We ran r2SCAN on a (110) film of TiVO4 (about 14 Å thick ({112} on the underlying tetragonal axes)) and found that its electron affinity is 5.18 eV.
When the (100) surface of CdZnS2 (Pmn21) (3.9 Å film) is calculated with HSE06, the electron affinity is 3.18 eV.
When a 2D sheet of triclinic As2OS2 (P1) (2 layers) is calculated with HSE06+D3, the electron affinity is 3.62 eV.
When a (11-20)-oriented film of FrZnBi (about 9 Å thick, with P for the outermost Bi) is calculated with HSE06, the electron affinity is 2.09 eV.
We ran PBEsol on the (100) surface of KLiZnTe2 (C2/m) (18.0 Å film) and found that its electron affinity is 2.67 eV.
We ran r2SCAN on the (11-20) surface of LiBa2AgP2 (P-6m2) (11.1 Å film) and found that its electron affinity is 2.42 eV.
We ran HSE06 on the (001) surface of ZnSb2 (P21/c) (8.6 Å film) and found that its electron affinity is 3.65 eV.
When As substituting for Se in a sheet of Th2S2SeH2 (1 in 4) is calculated with HSE06, the electron affinity is 6.78 eV.
When a 2D sheet of trigonal Hf3S5Te (P31m) (4 layers) is calculated with mBEEF (remark: doubtful), the electron affinity is 5.14 eV.
When the (11-20) surface of YSeF (P63/mmc) (9.9 Å film) is calculated with rev-vdW-DF2, the electron affinity is 4.46 eV.
When a sheet of MnNi2S6 (C2/m) (1 layer) is calculated with r2SCAN, the electron affinity is 5.51 eV.
When the (010) surface of monoclinic AuAsTe (Cm) (6.0 Å film) is calculated with r2SCAN, the electron affinity is 4.94 eV.